Computed values

Crystal; Symmetry; Method; Result
CaIr2In5; Immm; r²SCAN; "mean Bader charge (Ca) 1.45 e; mean Bader charge (Ir) -1.43 e; mean Bader charge (In) 0.28 e"
Zr2Co2Ir2ZnIn; P-4m2; r²SCAN; "field gradient Vzz (Co) -0.53 ×10²¹ V/m²; field gradient's asymmetry (Co) 0.25; quadrupole coupling size (Co) 5.36 MHz; highest NQR line (Co) 1.14 MHz; field gradient Vzz (Zn) 0.41 ×10²¹ V/m²; field gradient's asymmetry (Zn) 0.00"
K2PtNp3O12; No. 166; r2SCAN shifted to the HSE06 gap; "refractive index at 589 nm (across c) 2.29; refractive index at 589 nm (along c) 2.39"
CsLaO2; No. 194; HSE; calculated band gap 4.3 eV
CaNbRu2; No. 123; r²SCAN; "reflectance (450 nm) 47 %; reflectance (550 nm) 56 %; reflectance (633 nm) 53 %; reflectance (650 nm) 53 %"
Na3Fe(NH3)(CN)5·7H2O; P-1; r2SCAN+rVV10; "mean Bader basin volume (Na) 8.6 Å³; mean Bader basin volume (Fe) 7.9 Å³; mean Bader basin volume (C) 10.1 Å³; mean Bader basin volume (O) 19.7 Å³; mean Bader basin volume (N) 18.6 Å³; mean Bader basin volume (H) 2.3 Å³"
Au6Zn8In; No. 148; r²SCAN; "permittivity at 633 nm (ε1) -13; permittivity at 633 nm (ε2) 20"
Fr2MnTiS4; Fddd; r2SCAN+rVV10; "field gradient Vzz (Ti) -2.03 ×10²¹ V/m²; field gradient's asymmetry (Ti) 0.47; quadrupole coupling size (Ti) 12.1 MHz; highest NQR line (Ti) 2.54 MHz; field gradient Vzz (S) 2.16 ×10²¹ V/m²; field gradient's asymmetry (S) 0.14"
NaMn2H2Si3BO11; P-1; r2SCAN+U; "quadrupole coupling size (B) 0.131 MHz; highest NQR line (B) 0.067 MHz"
LiGdCl4; No. 88; r²SCAN; "Curie temperature 1.7 K; mean field temperature 2.6 K; Curie Weiss temperature 2.6 K; magnon bandwidth 0.37 meV; spin wave stiffness 0.70 meV Å²; exchange stiffness 0.01 pJ/m"
ordered CuGa0.5Al0.5Se2; No. 82; r²SCAN; "bulk over shear modulus 2.22; longitudinal sound speed 4.69 km/s; transverse sound speed 2.48 km/s; mean sound speed 2.78 km/s; Debye temperature 296 K; minimum lattice thermal conductivity 0.69 W/(m K)"
ScPd3In2; No. 123; r²SCAN; "reflectance (450 nm) 41 %; reflectance (550 nm) 50 %; reflectance (633 nm) 53 %; reflectance (650 nm) 54 %"
Cs2GeI2Cl4; No. 139; r2SCAN+rVV10 shifted to the HSE06 gap; "refractive index at long wavelengths 1.99; electronic permittivity 3.96; refractive index at 589 nm 2.25; birefringence at long wavelengths 0.185; birefringence at 589 nm 0.292; onset of direct absorption at 1 per μm 2.07 eV"
YAgAl2; No. 63; r²SCAN; energy of formation -0.4 eV per atom
ZnCr2O6; C2/m; r2SCAN+U; "energy above hull 122 meV/atom; density 3.97 g/cm³"
La2Ni5C3; No. 127; r²SCAN; "reflectance (450 nm) 42 %; reflectance (550 nm) 42 %; reflectance (633 nm) 47 %; reflectance (650 nm) 48 %"
TbNiSn; No. 62; r²SCAN; "plasma frequency 3.41 eV; rms Fermi velocity 3.98 ×10⁵ m/s; resistivity times mean free path 17.9 ×10⁻¹⁶ Ω m²; lowest plasma frequency 2.96 eV; highest plasma frequency 4.12 eV; resistivity times mean free path along best axis 11.8 ×10⁻¹⁶ Ω m²"
Cr3Fe3GeAs2; No. 189; r²SCAN; "elastic constant (C11) 174 GPa; elastic constant (C12) 48.0 GPa; elastic constant (C13) 43.8 GPa; elastic constant (C33) 182 GPa; elastic constant (C44) 56.4 GPa"
VFeRuGe; F-43m; r²SCAN; energy of formation -0.3 eV per atom
WMoCr; No. 38; r²SCAN; energy of formation 0.1 eV per atom
La4Pd12As; No. 229; r²SCAN; "colour CIELAB (L*) 72; colour CIELAB (a*) 2; colour CIELAB (b*) -3; colour CIELAB (C*) 4"
Bi2Cu2ScO4Se2; I4/mmm; r2SCAN+rVV10; "quadrupole coupling size (Cu) 9.06 MHz; highest NQR line (Cu) 4.53 MHz; field gradient Vzz (Sc) 0.18 ×10²¹ V/m²; field gradient's asymmetry (Sc) 0.00; quadrupole coupling size (Sc) 0.982 MHz; highest NQR line (Sc) 0.210 MHz"
RhPd3Sb2; Ibam; r²SCAN; states at Fermi level with spin-orbit coupling 0.43 per eV per atom
Sr4GaP4; P42/nmc; r2SCAN+rVV10; "elastic constant (C11) 83.7 GPa; elastic constant (C12) 45.8 GPa; elastic constant (C13) 29.1 GPa; elastic constant (C33) 90.4 GPa; elastic constant (C44) 23.9 GPa; elastic constant (C66) 39.6 GPa"